We ran r2SCAN+rVV10 on BaBiO2Cl [#123] and found that its net magnetic moment μ is 0.00 μB per atom.